DFT results

Within transition-state theory on r2SCAN+rVV10, the reaction Hf(NMe2)4 → Hf(NMe2)3* + NMe2* (Hf(NMe2)4 = tetrakis(dimethylamido)hafnium) at a full inhibitor layer of butanethiol (bound by BuSH → C4H9S* + ½ H2; 5.3 per nm²), less one molecule per cell, on W(110), with half a layer of O in threefold hollows (2×1) (1.70 nm² cell, gas at 10 Pa) (remark: not checked against measurements; from a constrained structure, not a true saddle; the reference layer relaxed to a lower form; with estimated vibrations) is found to have a log10 A (s⁻¹), reaction from the adsorbed state, 250 °C of 8.1 and a log10(k/s⁻¹) from the adsorbed state at 250 °C of -19.9.